| crystal | symmetry | case | theory | computed band gap [eV] |
|---|---|---|---|---|
| Ba2ZrTaO6 | P4/mmm | +1% [100] uniaxial strain | PBE | 0.0 |